With PBEsol ΔSCF on r²SCAN+rVV10 geometries, we obtain for a surface Zr atom (bonded to 5 O, and to O of the adsorbate; 1.0 Å below the adsorbate-free surface's top heavy atom) beside reacted tBuOH (split into C4H9O (on Zr) and H (on O)) on bare (-111) surface of monoclinic ZrO2 (coverage 0.75 per nm²) (remark: its lab check passed, but had no case like this; its calibration, in a metal, may not carry over; other products may be lower; less sure for a transition metal in a compound) a core-level Zr 3d5/2 binding energy (from the vacuum level of the adsorbate-free surface, calibrated to one measured line) of 186.29 eV.